Calculated properties

Compound	System	Functional	Remark	Stable charge state at the VBM of amorphous InGaZnO4 [e]	Thermodynamically stable charge state for EF at the a-InGaZnO4 CBM [e]
near-interface oxygen vacancy in a-SiO2/a-InGaZnO4, structural model 2	6.6 Å into the amorphous InGaZnO4 from interface 1	r2SCAN meta-GGA	one site in one model; shallow levels aren't counted; a nearby site is lower; a lower state of another sort isn't counted; a lower structure may be missing	2	0.00